{"compound": "BaTiO3", "space_group": "P4mm", "system": "tetragonal perovskite structure, in shear on (011) along [100], other stresses relaxed", "method": "r²SCAN", "remark": "in r2SCAN the structure is unstable, or nearly so, even before it's strained", "length of the most stretched Ti–O bond at 0% shear strain [Å]": 1.993, "length of the most stretched Ti–O bond at 1.4% shear strain [Å]": 2.155, "length of the most stretched Ti–O bond at 1.92% shear strain [Å]": 2.168, "length of the most stretched Ti–O bond at 2.4% shear strain [Å]": 2.171, "length of the most stretched Ti–O bond at 3.5% shear strain [Å]": 2.176, "length of the most stretched Ti–O bond at 7% shear strain [Å]": 2.199}
{"compound": "TiO2", "space_group": "I4_1/amd, tetragonal", "system": "anatase, [100] tension, other stress components zero", "method": "r²SCAN", "remark": "past the first instability in r2SCAN", "length of the most stretched Ti–O bond at 20% tensile strain [Å]": 2.282, "length of the most stretched Ti–O bond at 22.5% tensile strain [Å]": 2.328, "length of the most stretched Ti–O bond at 25% tensile strain [Å]": 2.375, "length of the most stretched Ti–O bond at 27.5% tensile strain [Å]": 2.422}